{"compound": "acid hydrolysis of the Ge–O bond in GeF₃-OSiH₃ (a cluster model of SiGe oxide) with aqueous H₃O⁺", "system": "associative attack at 1 molar etchant, with 3 more water molecules included explicitly", "method": "ωB97M-V/SMD//B3LYP-D4", "remark": "this method missed its lab check", "gas-phase electronic energy term in the Gibbs free energy barrier ΔG‡ at 25 °C [kJ/mol]": 78.0, "continuum solvation contribution to ΔG‡ at 25 °C [kJ/mol]": -27.0, "zero-point energy contribution to the Gibbs free energy of activation at 25 °C [kJ/mol]": -2.8, "ΔH_therm contribution to ΔG‡(25 °C) [kJ/mol]": -1.6, "−TΔ‡S (25 °C) [kJ/mol]": 1.9}
{"compound": "aqueous cleavage of the Ge-O bond of Ge(OH)3-OSiH3 (a cluster model of SiGe's oxide) by oxalic acid", "system": "associative attack at 1 molar etchant, with 3 more water molecules included explicitly", "method": "ωB97M-V/SMD//B3LYP-D4", "remark": "this method missed its lab check", "gas-phase electronic energy term in the Gibbs free energy barrier ΔG‡ at 25 °C [kJ/mol]": 20.6, "continuum solvation contribution to ΔG‡ at 25 °C [kJ/mol]": -39.3, "zero-point energy contribution to the Gibbs free energy of activation at 25 °C [kJ/mol]": 4.3, "ΔH_therm contribution to ΔG‡(25 °C) [kJ/mol]": -4.7, "−TΔ‡S (25 °C) [kJ/mol]": 69.5}
{"compound": "Sc-O cleavage reaction in the wet etch of Sc silicate by aqueous HF₂⁻ (model cluster Sc(OH)₂(H₂O)-OSi(OH)₃)", "system": "pathway with the entering group first bound to the metal, at 1 M etchant with 3 more explicit waters", "method": "ωB97M-V/SMD//B3LYP-D4", "remark": "this method missed its lab check; the metal has fewer neighbors than in many solids, so may react far more easily than its film; the metal may hold too few waters; ωB97M-V's barriers on metals are below measured ones; forms with a further bridge, which can be much lower, were left out", "gas-phase electronic energy term in the Gibbs free energy barrier ΔG‡ at 25 °C [kJ/mol]": 25.8, "continuum solvation contribution to ΔG‡ at 25 °C [kJ/mol]": 20.1, "zero-point energy contribution to the Gibbs free energy of activation at 25 °C [kJ/mol]": -3.5, "ΔH_therm contribution to ΔG‡(25 °C) [kJ/mol]": -3.7, "−TΔ‡S (25 °C) [kJ/mol]": 7.3}
{"compound": "water-only wet step that hydrolyses the Si-O bond of Si(C₂H₅)(CH₃)₂-OSiH₃ (silylated oxide or low-k film cluster model)", "system": "model with 3 extra explicit waters, reacting directly in pure water without forming an adduct", "method": "ωB97M-V/SMD//B3LYP-D4", "remark": "this method missed its lab check", "gas-phase electronic energy term in the Gibbs free energy barrier ΔG‡ at 25 °C [kJ/mol]": 237.8, "continuum solvation contribution to ΔG‡ at 25 °C [kJ/mol]": -139.7, "zero-point energy contribution to the Gibbs free energy of activation at 25 °C [kJ/mol]": -1.0, "ΔH_therm contribution to ΔG‡(25 °C) [kJ/mol]": 3.5, "−TΔ‡S (25 °C) [kJ/mol]": 35.6}
{"compound": "aqueous cleavage of the Si-Sb bond of SiF3-SbH2 (a cluster model of antimony-doped silicon) by water", "system": "3 additional explicit water molecules, pure water, associative mechanism", "method": "ωB97M-V/SMD//B3LYP-D4", "remark": "this method missed its lab check", "gas-phase electronic energy term in the Gibbs free energy barrier ΔG‡ at 25 °C [kJ/mol]": 3.4, "continuum solvation contribution to ΔG‡ at 25 °C [kJ/mol]": 8.4, "zero-point energy contribution to the Gibbs free energy of activation at 25 °C [kJ/mol]": 4.0, "ΔH_therm contribution to ΔG‡(25 °C) [kJ/mol]": 2.5, "−TΔ‡S (25 °C) [kJ/mol]": 39.3}
{"compound": "the aqueous oxidation of the Ge-Si bond of GeH2(SiH3)-SiH3 (a cluster model of SiGe) by H2O2", "system": "1 further explicit water, etchant at 1 mol/L, multistep oxidation", "method": "ωB97M-V/SMD//B3LYP-D4", "remark": "this method missed its lab check; ωB97M-V's barriers for Ge and SiGe are far above those from measured etch rates", "gas-phase electronic energy term in the Gibbs free energy barrier ΔG‡ at 25 °C [kJ/mol]": 130.7, "continuum solvation contribution to ΔG‡ at 25 °C [kJ/mol]": -41.8, "zero-point energy contribution to the Gibbs free energy of activation at 25 °C [kJ/mol]": 4.2, "ΔH_therm contribution to ΔG‡(25 °C) [kJ/mol]": -1.7, "−TΔ‡S (25 °C) [kJ/mol]": 48.9}
{"compound": "aqueous Si–O hydrolysis (cluster: Si(OSiH₃)(OH)₂-OH, model for: SiO₂, reagent: H2O, assisting species: H₃PO₄)", "system": "associative attack at 1 molar etchant, with 3 more water molecules included explicitly", "method": "ωB97M-V/SMD//B3LYP-D4", "remark": "this method missed its lab check", "gas-phase electronic energy term in the Gibbs free energy barrier ΔG‡ at 25 °C [kJ/mol]": -1.6, "continuum solvation contribution to ΔG‡ at 25 °C [kJ/mol]": 6.3, "zero-point energy contribution to the Gibbs free energy of activation at 25 °C [kJ/mol]": 14.4, "ΔH_therm contribution to ΔG‡(25 °C) [kJ/mol]": -3.7, "−TΔ‡S (25 °C) [kJ/mol]": 64.7}
{"compound": "HO₂⁻-mediated cleavage of the Si-N bond of the silicon nitride cluster model Si(NH₂)₂(OH)-N(SiH₃)₂ in water, the O-O bond of HO₂⁻ staying intact", "system": "associative attack at 1 molar etchant, with 3 more water molecules included explicitly", "method": "ωB97M-V/SMD//B3LYP-D4", "remark": "this method missed its lab check; ωB97M-V's Si-N barriers are far below those from measured etch rates", "gas-phase electronic energy term in the Gibbs free energy barrier ΔG‡ at 25 °C [kJ/mol]": 14.8, "continuum solvation contribution to ΔG‡ at 25 °C [kJ/mol]": -23.1, "zero-point energy contribution to the Gibbs free energy of activation at 25 °C [kJ/mol]": 12.9, "ΔH_therm contribution to ΔG‡(25 °C) [kJ/mol]": -1.1, "−TΔ‡S (25 °C) [kJ/mol]": 52.5}
{"compound": "acidic Si–N hydrolysis (cluster: SiF₃-N(CH₃)SiH₃, model for: SiCN, etchant: aq. H₃O⁺)", "system": "associative attack at 1 molar etchant, with 3 more water molecules included explicitly", "method": "ωB97M-V/SMD//B3LYP-D4", "remark": "this method missed its lab check; ωB97M-V's Si-N barriers are far below those from measured etch rates", "gas-phase electronic energy term in the Gibbs free energy barrier ΔG‡ at 25 °C [kJ/mol]": 21.6, "continuum solvation contribution to ΔG‡ at 25 °C [kJ/mol]": -30.0, "zero-point energy contribution to the Gibbs free energy of activation at 25 °C [kJ/mol]": 8.7, "ΔH_therm contribution to ΔG‡(25 °C) [kJ/mol]": -6.1, "−TΔ‡S (25 °C) [kJ/mol]": 67.8}